compound & space group & case & theory & remark & result \\
\hline
CsCdVCl6 & P312 & neutral H interstitial, 27-atom cell & DFT (PBEsol) & - & net spin moment of the cell 7 μB; largest spin moment on one atom 2.045 μB \\
Cs$_3$SO$_4$F & P$\bar{4}$3m & neutral O interstitial (O$_{i}$), 36-atom supercell & r²SCAN+rVV10 & - & net spin moment of the cell 2 μB \\
PNF$_2$ & Cmc2$_1$ & Ge replacing N (Ge$_{N}$), 1/8 substitution & PBEsol+D3(BJ) & - & net spin moment of the cell 1 μB; largest spin moment on one atom 0.177 μB \\
titanium(II) chloride & - & vanadium replacing Ti in a sheet, 1/12 substitution & DFT (PBEsol) & - & net spin moment of the cell 1 μB; largest spin moment on one atom 0.825 μB \\
Sn$_2$Ge$_9$Si & P3m1 & Ga replacing Ge (Ga$_{Ge}$) (site 7 of 9), 1/36 substitution & OFR2 & doubtful & net spin moment of the cell 0.460 μB; largest spin moment on one atom 0.022 μB \\
In$_5$AlN$_5$As & P3m1 & neutral In vacancy (V$_{In}$) (site 4 of 5), 36-atom supercell & DFT (LDA) & doubtful: the moment doesn't fit the electron count, so bands are partly filled on this k-mesh & net spin moment of the cell 0.520 μB; largest spin moment on one atom 0.058 μB \\
ordered BaZr$_{0.5}$Ti$_{0.5}$O$_3$ & P4mm & neutral O vacancy (V$_{O}$) (next to 1 Ti and 1 Zr), 30-atom supercell & DD-PBE0 & doubtful & net spin moment of the cell 2 μB \\
ordered Si$_{0.5}$Ge$_{0.5}$ & P6$_3$mc & Mn replacing Si (Mn$_{Si}$) (site 1 of 3), 1/18 substitution & PBEsol+SOC & doubtful: the moment doesn't fit the electron count, so bands are partly filled on this k-mesh & net spin moment of the cell 3.475 μB; largest spin moment on one atom 3.365 μB; largest orbital moment on one atom, in size 0.018 μB \\
Ga$_3$Al$_3$P$_4$As$_2$ & P3m1 & neutral Al vacancy (V$_{Al}$) (site 3 of 3), 48-atom supercell & DFT (PBEsol) & doubtful: the moment doesn't fit the electron count, so bands are partly filled on this k-mesh & net spin moment of the cell 0.807 μB; largest spin moment on one atom 0.225 μB \\
NiGaAlO$_4$ & Imma & Cd replacing Ga (Cd$_{Ga}$), 1/4 substitution & DFT (PBEsol) & not the ground state & net spin moment of the cell 7 μB; largest spin moment on one atom 1.444 μB \\
Ta2NbVO10 & Amm2 & neutral V interstitial, 28-atom cell & DFT (PBEsol) & - & net spin moment of the cell 5 μB; largest spin moment on one atom 1.657 μB \\
GaAl$_2$N$_3$ & P31m & neutral Al vacancy (V$_{Al}$) (site 2 of 2), 36-atom supercell & vdW-DF-cx & - & net spin moment of the cell 3 μB; largest spin moment on one atom 0.636 μB \\
Y2ZrO5 & C2/c & Cl substituting for O (site 3 of 3), 1 in 20 & TASK & - & net spin moment of the cell 1 μB; largest spin moment on one atom 0.324 μB \\
BaZrSiO$_5$ & C2/c & neutral Zr vacancy (V$_{Zr}$), 32-atom supercell & PBEsol+SOC & doubtful: the run may have ended in a false, metastable or unconverged electronic or spin state & net spin moment of the cell 0.005 μB; largest spin moment on one atom 0.002 μB \\
BiRhF$_6$ & R$\bar{3}$ & Co replacing Rh (Co$_{Rh}$), 1/4 substitution & r²SCAN+rVV10 & - & net spin moment of the cell 3.996 μB; largest spin moment on one atom 3.093 μB \\
ZrTi3O8 & P-4m2 & neutral Ti vacancy (site 2 of 2), 48-atom cell & optPBE-vdW & doubtful: the moment doesn't fit the electron count, so bands are partly filled on this k-mesh & net spin moment of the cell 3.875 μB; largest spin moment on one atom 0.666 μB \\
Na$_3$Ca$_3$AlSb$_4$ & P6$_3$mc & Lu replacing Ca (Lu$_{Ca}$), 1/12 substitution & DFT (r2SCAN) & doubtful & net spin moment of the cell 0.500 μB; largest spin moment on one atom 0.106 μB \\
SnPtS$_4$ & P3m1 & P replacing S (P$_{S}$) (site 2 of 4), 1/16 substitution & vdW-DF-cx & doubtful: the moment doesn't fit the electron count, so bands are partly filled on this k-mesh & net spin moment of the cell 0.880 μB; largest spin moment on one atom 0.265 μB \\
MgMoF$_5$ & C2/c & Ca replacing Mg (Ca$_{Mg}$), 1/4 substitution & DFT (PBEsol) & not the ground state & net spin moment of the cell 12 μB; largest spin moment on one atom 1.887 μB \\
ordered ZnSe$_{0.75}$Te$_{0.25}$ & I$\bar{4}$2m & neutral Zn on the Te site (Zn$_{Te}$), 32-atom supercell & DFT (LDA) & doubtful: a missing or small moment may come from starting with too little spin, or none & net spin moment of the cell 0.000 μB; largest spin moment on one atom 0.000 μB \\
K$_2$NaTlI$_4$ & P2/m & neutral I vacancy (V$_{I}$) (next to 3 K, 2 Na and 1 Tl), 32-atom supercell & DFT (PBEsol) & - & net spin moment of the cell 1 μB; largest spin moment on one atom 0.188 μB \\
iron trigallide & P4$_2$/mnm & Mn replacing Fe (Mn$_{Fe}$), 1/8 substitution & optB88-vdW & - & net spin moment of the cell 0.999 μB; largest spin moment on one atom 0.784 μB \\
Ba$_2$V$_2$O$_5$ & P4/mmm & Ti replacing vanadium (Ti$_{V}$), 1/8 substitution & AM05 & doubtful: the cells may be in different spin or electronic states, so their differences needn't come from the stated change & net spin moment of the cell 11.95 μB \\
PtN2 & Pa-3 & Mn substituting for Pt, 25% Mn & mBJ & - & net spin moment of the cell 3 μB; largest spin moment on one atom 2.828 μB \\